Calculated properties

Zr2GeSiO8 (space group Pmmm) | DFT (LDA) | calculated band gap 0.81 eV
monoclinic ordered Sc0.75Al0.25N (space group Pm, no. 6), +3% strain applied along the [100] axis | DFT-PBE | maximum distance from Sc to its first-shell neighbors 2.469 Å | mean lateral strain ε_lat -0.830 %
tetragonal F2NbTe (space group P4/mmm, no. 123) | SevenNet-l3i5 (machine-learned potential) | E_form -1.71 eV/atom
beta-dimagnesium diphosphate (space group C2/m, no. 12), (001) plane strained biaxially by +1.6% | PBE+D3(BJ) | calculated direct band gap 5.599 eV
tetragonal Cu2LiNaSe2 (space group P4mm, no. 99), uniaxial strain ∥ [001]: +3%, transverse dimensions constant | MACE-MPA-0 (machine-learned potential) | minimum optical phonon frequency ω_min at the Γ point (imaginary modes negative) 63.85 cm-1
L10 GaTi, (001) plane strained biaxially by +1.6% | DFT-PBEsol | strain along the (001) plane normal -1.458 %
wurtzite cadmium(II) selenide (space group P6_3mc, no. 186), (0001) plane strained biaxially by -0.8% | PET-MAD-S 1.6 (machine-learned potential) | minimum optical phonon frequency ω_min at the Γ point (imaginary modes negative) 38.08 cm-1
orthorhombic O8Si3Zr (space group Fmm2, no. 42) | PET-MAD-S 1.6+D3(BJ) (machine-learned potential) | volume per atom 20.3 A^3/atom
orthorhombic ordered Cs0.75Rb0.25F (space group Cmmm, no. 65) | DFT-PBE | maximum distance from Rb to its first-shell neighbors 2.962 Å
ScLaLuAlO6 (space group R3), on the lattice of ScLaBiAlO6 | DFT-r2SCAN | calculated direct band gap 5.100 eV
tetragonal GeO4Zr (space group P-4m2, no. 115) | optB86b-vdW | E_form -2.53 eV/atom
tetragonal ordered Hf0.8Ti0.2N (space group I4/mmm, no. 139) | DFT-PBEsol | volume per atom 11.0 A^3/atom
rhombohedral C3N4Ti7 (space group R3m, no. 160), (11-20) plane strained biaxially by +0.75% | DFT-r2SCAN | volume per atom 9.9 A^3/atom
cubic BiCo2Ti (space group Fm-3m, no. 225) | DFT (LDA) | E_form -0.04 eV/atom
orthorhombic Co3Pd (space group Imm2, no. 44), -3% strain applied along the [100] axis | DFT-PBEsol | magnetic moment per atom 1.36 Bohr magnetons per atom
TiB (space group Pnma), +2.25% shear strain between [001] and [010] | MACE-MPA-0 (machine-learned potential) | ΔE vs. the undeformed cell 2.606 meV per atom | τ 3.552 GPa